Calculated properties

Ge1 Lu2 O7 Si1 (space group Cm), neutral missing Lu atom, 33-atom cell, from the pure elements by BEEF-vdW (remark: doubtful: it includes the strain energy of another functional's geometry) -> formation energy 14.35 eV
Co2 Ir2 Ti1 Zn2 Zr1 (space group P-4m2), neutral antisite Ti on the Ir sublattice, 32-atom cell, from the pure elements by vdW-DF2 (remark: doubtful: it includes the strain energy of another functional's geometry) -> formation energy 2.41 eV
Pt2 Sc3 Sn3 (space group P31m), neutral Sc self-interstitial, 24-atom cell, from the pure elements by DFT-HSE06 (remark: doubtful: it includes the strain energy of another functional's geometry) -> formation energy 0.98 eV
Al6 As1 Ga1 P6 (space group R3m), neutral antisite As on the P sublattice (site 6 of 6), 42-atom cell, from the pure elements by SOGGA -> formation energy 0.30 eV
RhZn7 (space group Fm-3m), neutral Zn vacancy (next to 12 Zn), 32-atom cell, Rh-rich by DFT-r2SCAN -> formation energy -0.21 eV
ScZr12Al3 (space group P4/mmm), neutral Zr vacancy (site 4 of 5), 32-atom cell, from the pure elements by DFT-HSE06 (remark: doubtful: it includes the strain energy of another functional's geometry) -> formation energy 2.37 eV
Ga1 In1 Se2 (space group P-6m2), neutral antisite In on the Se sublattice (site 1 of 4), 48-atom cell, from the pure elements by PET-OMat-S+D3(BJ) (machine-learned potential) -> formation energy 2.34 eV
Ge8 S3 Se4 Te1 (space group Cm), neutral missing Ge atom (site 2 of 8), 48-atom cell, from the pure elements by DFT-r2SCAN (remark: doubtful: it includes the strain energy of another functional's geometry) -> formation energy -0.15 eV
P1 Pt3 Se4 Y8 (space group R-3m), neutral missing Y atom (next to 3 Pt and 3 Se), 32-atom cell, from the pure elements by optPBE-vdW (remark: doubtful: it includes the strain energy of another functional's geometry) -> formation energy 2.04 eV
Ge5Si11 (space group Cm), neutral Ge vacancy (site 4 of 5), 32-atom cell, Ge-rich by SCAN (remark: doubtful: it includes the strain energy of another functional's geometry) -> formation energy 3.15 eV
C3 N1 (space group Cmmm), neutral missing C atom (site 1 of 2), 32-atom cell, C-rich by r²SCAN+D4 -> formation energy 7.96 eV
Cu2 Ga1 La2 (space group C2/m), neutral missing La atom, 35-atom cell, from the pure elements by DFT-HSE06 (remark: doubtful: it includes the strain energy of another functional's geometry) -> formation energy 1.16 eV
CsRbK2Cl4 (space group P2/m), neutral Cl interstitial, 32-atom cell, from the pure elements by PET-OMat-S (machine-learned potential) -> formation energy 0.09 eV
Na1 Nb1 O3 (space group Pmc21), neutral missing O atom (site 1 of 4), 40-atom cell, from the pure elements by DFT-r2SCAN (remark: doubtful: a label or description may not fit the structure that was computed) -> formation energy 5.85 eV
As2 Ni5 (space group C2/c), neutral missing Ni atom (11-fold site), 28-atom cell, Ni-rich by AM05 (remark: doubtful: it includes the strain energy of another functional's geometry) -> formation energy 0.32 eV
Au1 Ga4 La2 Rh3 (space group P-4m2), neutral missing Rh atom (4-fold site), 30-atom cell, from the pure elements by DFT-PBEsol -> formation energy 1.40 eV